DFT results

| Compound | Symmetry | Case | Functional | Remark | Principal ²⁷Al hyperfine coupling of smallest magnitude [MHz] | ²⁷Al principal hyperfine constant A_ii (middle in magnitude) [MHz] | ²⁷Al principal hyperfine constant A_ii (largest in magnitude) [MHz] |
|---|---|---|---|---|---|---|---|
| α-Al2O3 | R-3c | C on O's site next to Cl on O's site, charge 0, spin 1/2, about C1 symmetry, nucleus: Al with 5 O at 1.89 to 2.06 Å and 1 C at 1.91 Å, 1.91 Å from the atom with the most spin | HSE06 | the isotropic part lacks core polarization | -11.1 | -19.2 | -19.5 |
| C | Fd-3m | Al on C's site next to Be on C's site, charge +1, spin 1, about C3v symmetry, nucleus: Al with 1 Be at 1.94 Å and 6 C at 1.96 to 2.14 Å, part of the defect, 1.96 Å from the atom with the most spin | HSE06 | the isotropic part lacks core polarization | -68.2 | -68.2 | -83.9 |
| disilicon dinitride oxide | Cmc21, #36 | Al–Al complex (Al_Si–Al_Si), charge 0, spin 1, about C1 symmetry, nucleus: Al with 1 O at 1.68 Å and 3 N at 1.79 to 1.89 Å, part of the defect, 1.86 Å from the atom with the most spin | HSE06 | the isotropic part lacks core polarization | -23.7 | -24.3 | -25.3 |
| 2H-aluminum nitride | - | Pd on the Al site, charge -1, spin 1, about Cs symmetry, nucleus: Al with 4 N at 1.81 to 1.90 Å, 3.16 Å from the atom with the most spin, mean of 2 alike | HSE06 | the isotropic part lacks core polarization | 1.64 | 1.82 | 3.56 |
| baddeleyite (zirconia) | - | F–Al complex (F_i–Al_Zr), charge -1, spin 1/2, about C1 symmetry, nucleus: Al with 5 O at 1.83 to 2.14 Å, part of the defect, 3.62 Å from the atom with the most spin | HSE06 | this charge is never the stable one; the isotropic part lacks core polarization | 0.41 | -0.51 | -0.55 |
| wurtzite gallium nitride | P63mc, #186 | Be–Al complex (Be_Ga–Al_Ga), charge 0, spin 1/2, about Cs symmetry, nucleus: Al with 4 N at 1.88 to 1.90 Å, part of the defect, 1.89 Å from the atom with the most spin | HSE06 | the isotropic part lacks core polarization | -25.7 | -28.7 | -29.5 |
| hexagonal boron nitride | - | B–Al complex (B_N–Al_B), at the measured lattice, charge -1, spin 1/2, about Cs symmetry, nucleus: Al with 3 N at 1.77 to 2.05 Å and 1 B at 1.91 Å, part of the defect, 1.91 Å from the atom with the most spin | HSE06 | the isotropic part lacks core polarization | 249 | 250 | 320 |
| 4H-silicon carbide | - | Be–Al complex (Be_Si–Al_Si), 4H polytype, charge -1, spin 1, on the hexagonal site of Si and the hexagonal site of Si, about C1 symmetry, nucleus: Al with 4 C at 1.96 to 2.01 Å, part of the defect, 3.63 Å from the atom with the most spin | HSE06 | the ground state is unsure; rough, as it's sensitive to the k-mesh; the isotropic part lacks core polarization | -1.71 | -16.1 | -16.6 |
| bixbyite In2O3 | Ia-3 | Al on In's site next to Mg on In's site, charge 0, spin 1/2, on the In site with 6 O at a mean 2.18 Å and the In site with 6 O at a mean 2.19 Å, about C1 symmetry, nucleus: Al with 6 O at 1.92 to 2.02 Å, part of the defect, 1.97 Å from the atom with the most spin | HSE06 | a lower, rearranged state exists; the isotropic part lacks core polarization | -20.0 | -22.5 | -22.6 |